DFT results

1. OH on clean NiSi(010) (Pnma setting, b the shortest axis), molecular adsorbate, areal density 0.89 nm⁻²: r²SCAN+rVV10 (remark: not checked against measurements; the thin slab distorts; the surface is metastable, as it has a lower form) E_ad (negative values indicate attraction to the surface) -4.43 eV
2. HBr/Mo(111): RPBE//rev-vdW-DF2 (remark: the same calculation in rev-vdW-DF2 missed its lab check) adsorption energy, with more negative values meaning stronger binding -0.05 eV
3. MoOCl4 adsorbed on hydroxylated α-cristobalite SiO2(101) with 4.9 single Si–OH groups per nm², molecular adsorbate, areal density 0.61 nm⁻²: ωB97M-V//r²SCAN+rVV10 (remark: the same calculation in r2SCAN+rVV10 missed its lab check) E_ad (negative values indicate attraction to the surface) -0.97 eV
4. W(NtBu)2(NMe2)2 adsorbed on bare monoclinic HfO2(-111), molecular adsorbate, areal density 0.57 nm⁻²: HSE06-D3//r²SCAN+rVV10 (remark: not checked against measurements) E_ad (negative values indicate attraction to the surface) -3.15 eV
5. Hf(OEt)4 adsorbed on Si(100)-(2×1), with one OH and one H on each dimer, and every OH on the same side of the row, molecular adsorbate, areal density 0.42 nm⁻²: HSE06-D3//r²SCAN+rVV10 (remark: not checked against measurements; partly dissociated, with a bond stretched by over 18%; counts from the monomer, though the vapour can be largely dimers; a bond of the surface opens) E_ad (negative values indicate attraction to the surface) -1.44 eV
6. CF4 bound to hydroxylated α-Al2O3(0001), areal density of bridging OH 15.3/nm², molecular adsorbate, areal density 0.73 nm⁻²: RPBE-D3//r²SCAN+rVV10 (remark: not checked against measurements) E_ad (negative values indicate attraction to the surface) -0.19 eV
7. SiMe3(OEt) adsorbed on Ru(0001), with a full layer of H in fcc hollows, molecular adsorbate, areal density 0.99 nm⁻²: vdW-DF2 (remark: not checked against measurements) E_ad (negative values indicate attraction to the surface) -0.50 eV